1. Al4 C5 Hf1 Zr1 in Cm, chlorine atom occupying a carbon lattice site (site 5 of 5), 1 in every 15 substituted: rev-vdW-DF2 (remark: doubtful: it includes the strain energy of another functional's geometry) substitution energy -0.67 eV
2. Se4 Sn1 Zr1 in P2/m, gallium atom occupying a tin lattice site, -3% biaxial strain in the (100) plane ({0001} of the parent hexagonal lattice), 1 in 4 substituted: PBE+D3(BJ) substitution energy 0.19 eV
3. Al1 As2 In5 P4 in P3m1, silicon atom occupying an arsenic lattice site (next to 4 In), 1 in every 8 substituted: PBEsol (remark: doubtful) substitution energy 1.34 eV
4. Cl4 Li2 Zn1 in I4$_1$/amd, selenium atom occupying a chlorine lattice site, 1 in every 16 substituted: PBEsol substitution energy 2.95 eV
5. ullmannite-type PdSbTe, cobalt atom occupying a palladium lattice site, 1 in every 8 substituted: MACE-MPA-0 (machine-learned potential) substitution energy 0.62 eV
6. Br1 Cr1 Li1 P1 in P3m1, selenium atom occupying a bromine lattice site, 1 in every 9 substituted: PET-OMat-S (machine-learned potential) substitution energy 0.35 eV
7. ordered Si$_{0.5}$Sn$_{0.5}$ in P1, boron atom occupying a silicon lattice site (site 4 of 4), 1 in every 16 substituted: r2SCAN substitution energy 0.95 eV
8. Ba2LaNbO6 in C2/m, Sr substituting for La, 1 in 4: vdW-DF (remark: doubtful: it includes the strain energy of another functional's geometry) substitution energy 3.15 eV